DFT results

When a defect pair of a H interstitial and a N atom occupying an O lattice site in monoclinic hafnium oxide [P2_1/c, #14] (charge 0, on the O site with 3 Hf at 2.04 to 2.14 Å, atom: Hf with 6 O at 2.07 to 2.21 Å, 1 N at 2.11 Å and 1 H at 2.37 Å, 2.1 Å from the defect) is calculated with r²SCAN, the Bader charge of Hf (ground state) is 2.61 e and the change in the Bader charge of Hf (from the perfect crystal) is -0.04 e.